DFT results

fluorinated wurtzite ZnO(10-10) slab, 11.9 F per nm², surface Zn atom (bonded to 2 F and O, and to O of the adsorbate; 0.2 Å below the adsorbate-free surface's top heavy atom) beside intact adsorbed iPrOH, adsorbate coverage of 0.75 per nm² / r2SCAN ΔSCF on r2SCAN+rVV10 geometries (remark: its lab check passed, but had no case like this; the surface is metastable, as it has a lower form; its calibration, in a metal, may not carry over; a bond of the surface opens) / core-level Zn 2p3/2 binding energy (from the vacuum level of the adsorbate-free surface, calibrated to one measured line) 1028.72 eV